DFT results

Crystal  Space group  Method  Remark  Excess enthalpy over a mechanical mixture of Cmmm BaCu₃O₄ and Cmmm SrCu₃O₄ [meV/atom]
BaSrCu6O8  Immm  HSE  doubtful: it includes the strain energy of another functional's geometry  2.799